Crystal & Space group & Case & Theory & Remark & Result \\
\hline
BaLaAl4 & P6/mmm & - & PW91 & - & electronic density of states near the Fermi level (within about 0.4 eV) 0.671 states/eV per atom \\
TiTaRu2 & P4/mmm & - & PBEsol & doubtful & electronic density of states near the Fermi level (within about 0.4 eV) 0.731 states/eV per atom \\
FeB-type TiSi & Pnma & - & PBEsol & - & electronic density of states near the Fermi level (within about 0.4 eV) 0.401 states/eV per atom \\
SrNaHg2 & Fm-3m & - & r²SCAN+SOC & - & electronic density of states near the Fermi level (within about 0.4 eV) 0.544 states/eV per atom \\
Ni2SbAs & P-6m2 & - & r2SCAN & - & electronic density of states near the Fermi level (within about 0.4 eV) 0.485 states/eV per atom \\
Rh2SiGe & P2_1/c & periodic 2/2 multilayer & PBEsol & - & electronic density of states near the Fermi level (within about 0.4 eV) 0.407 states/eV per atom \\
Co4NiPtCu2 & P2/m & 1 + 1 superlattice & r2SCAN & - & electronic density of states near the Fermi level (within about 0.4 eV) 0.888 states/eV per atom; spin polarization near the Fermi level -68.74 %; largest local magnetic moment (spin contribution) 1.981 μB \\
FeCoPtNi & Pmmm & - & r2SCAN & - & electronic density of states near the Fermi level (within about 0.4 eV) 0.524 states/eV per atom; spin polarization near the Fermi level -48.92 %; largest local magnetic moment (spin contribution) 3.187 μB \\